Computed values

We ran r2SCAN+rVV10 on an adsorbed Fe4 cluster on an α-cristobalite SiO₂(101) slab with areal densities of 2.4 nm⁻² for OSi(CH3)3 and 2.4 nm⁻² for OH (adsorption only, no surface reaction) (remark: this method missed its lab check; may include a change of the surface itself; an atom lies within the surface; a lower flat form between the capping groups may have been missed; rests on an intact structure that is metastable against reacting with the surface; the flat form isn't level) and found that its heaped or upright form energy, taken relative to the flat-lying form is -1.66 eV.
When Ni_2/ML-MoTe₂ (ML = monolayer) (adsorption only, no surface reaction) is calculated with PBEsol (remark: the same calculation in r2SCAN+rVV10 missed its lab check; an atom lies within the surface; rests on an intact structure that is metastable against reacting with the surface; the flat form isn't level), the heaped or upright form energy, taken relative to the flat-lying form is -0.08 eV.
We ran PBEsol on a 2-atom Zn cluster on Rh(111) (unreacted with the surface) (remark: the same calculation in r2SCAN+rVV10 missed its lab check) and found that its heaped or upright form energy, taken relative to the flat-lying form is 1.43 eV.